Computed values

crystal & space group & case & theory & result \\
\hline
TiHf4NbC6 & P3m1 & neutral C vacancy (site 4 of 6), 48-atom cell, from the pure elements & PBEsol & ΔE$_f$ 1.08 eV \\
Ba2HfSe4 & I4/mmm & - & r2SCAN+D3(BJ) & direction-averaged hole mass m$_h$ (harmonic mean) 0.764 m0 \\
ScPt$_4$Al$_3$ & No. 166 & - & r2SCAN+rVV10+SOC & average DOS within approximately ±0.2 eV of the Fermi level 0.293 states/eV per atom \\
Sr$_5$CaO$_6$ & No. 12 & - & rigid-ion Morse (force field) & minimum optical phonon frequency ω$_{min}$ at the Γ point (imaginary modes negative) 118.1 cm^-1 \\